Simulation summary

* GaAlO3 in R32, neutral Ga vacancy, 40-atom cell, from the pure elements: BLYP (remark: doubtful: it includes the strain energy of another functional's geometry) defect formation energy 7.96 eV
* ZrCoBi in F-43m: r2SCAN enthalpy of formation -0.43 eV atom⁻¹